DFT results

We ran DFT (PBEsol) on Pd3Si2 [R-3m] (remark: without LO-TO splitting) and found that its ω_max(Γ) is 388 cm-1.
We ran HSE06 hybrid DFT on Cu₆SnWSe₄S₄ [Imm2] ((010) biaxial strain, ε = +1.6%) (remark: without LO-TO splitting) and found that its ω_max(Γ) is 442 cm-1.
When B₄NP₃ [P3m1] is calculated with DFT (PBEsol) (remark: without LO-TO splitting), the ω_max(Γ) is 950 cm-1.
We ran r2SCAN meta-GGA on KInO₂ [P-3m1] (remark: without LO-TO splitting) and found that its ω_max(Γ) is 486 cm-1.
We ran MACE-MPA-0 (machine-learned potential) on CoFeB₂ [Amm2] (remark: without LO-TO splitting) and found that its ω_max(Γ) is 717 cm-1.
We ran r2SCAN meta-GGA on InGaNAs [R3m] (-2% biaxial strain in the (0001) plane) (remark: without LO-TO splitting) and found that its ω_max(Γ) is 573 cm-1.
When TaNb₃As₂P₂ [Cm] ((001) biaxial strain, ε = -1.2%) is calculated with r2SCAN meta-GGA (remark: without LO-TO splitting), the ω_max(Γ) is 394 cm-1.
We ran DFT (PBEsol) on Cu₃AsTe₄ [I-42m] (remark: without LO-TO splitting) and found that its ω_max(Γ) is 196 cm-1.
We ran PET-OMAD-S (machine-learned potential) on Zr₂N [P4₂/mnm] (remark: without LO-TO splitting) and found that its ω_max(Γ) is 527 cm-1.
We ran PET-OMAD-S (machine-learned potential) on VCoGe [P63/mmc] (remark: without LO-TO splitting) and found that its ω_max(Γ) is 302 cm-1.
When Be2SeTe [I-42d] (+0.75% biaxial strain in the (100) plane) is calculated with DFT (PBEsol) (remark: without LO-TO splitting), the ω_max(Γ) is 567 cm-1.
We ran rVV10 on TiReS₂Te₂ [P3m1] (remark: without LO-TO splitting) and found that its ω_max(Γ) is 349 cm-1.
We ran HISS on B11 TiAg [P4/nmm] (sheared by +3.6% between the [100] and [001] axes) (remark: without LO-TO splitting) and found that its ω_max(Γ) is 329 cm-1.
We ran DFT (PBEsol) on MgCd4O5 [I4/m] (+2% biaxial strain in the (100) plane) (remark: without LO-TO splitting) and found that its ω_max(Γ) is 438 cm-1.
When ZnV₂Te₄ [C2/m] is calculated with DFT (PBEsol) (remark: without LO-TO splitting), the ω_max(Γ) is 248 cm-1.
We ran r2SCAN meta-GGA on YScC [P2/m] (+0.8% strain applied along the [010] axis) (remark: without LO-TO splitting) and found that its ω_max(Γ) is 543 cm-1.
We ran DFT (PBEsol) on In3Ga2AlAs6 [C222] (remark: without LO-TO splitting) and found that its ω_max(Γ) is 338 cm-1.
We ran SevenNet-0 (machine-learned potential) on MoCo₂ [Fd-3m] (remark: without LO-TO splitting) and found that its ω_max(Γ) is 397 cm-1.
When CaZn2PBr3 [Pm] is calculated with r2SCAN meta-GGA (remark: without LO-TO splitting), the ω_max(Γ) is 376 cm-1.
When TiV₂SiC₄ [P3m1] (fixed TiMo₂SiC₄ cell) is calculated with r2SCAN meta-GGA (remark: without LO-TO splitting), the ω_max(Γ) is 669 cm-1.
We ran DFT (PBEsol) on ScAgCd₂ [Fm-3m] ((111) biaxial strain, ε = +0.8%) (remark: without LO-TO splitting) and found that its ω_max(Γ) is 213 cm-1.
When Al₈P₄As₃Sb [P3m1] (under uniaxial strain of -2.25% in the [11-20] direction, other dimensions fixed) is calculated with DFT (PBEsol) (remark: without LO-TO splitting), the ω_max(Γ) is 452 cm-1.
We ran DFT (PBEsol) on Pb₄CdSTe₄ [R3m] (sheared by +1.2% between the [11-20] and [1-100] axes) (remark: without LO-TO splitting) and found that its ω_max(Γ) is 187 cm-1.
We ran DFT (PBEsol) on MgCdSTe [P3m1] (under uniaxial strain of +1% in the [0001] direction, other dimensions fixed) (remark: without LO-TO splitting) and found that its ω_max(Γ) is 336 cm-1.